Mg2NiO3 in P-3m1 by PBEsol+SOC → largest spin moment on one atom 1.523 μB, largest orbital moment on one atom, in size 0.134 μB